Simulation summary

Calculations on Si: the Si(001) surface with 1 Cl, 1 Ge and 3 Si added, structure facfaa with PBEsol yield an energy relative to the starting structure of -1.69 eV.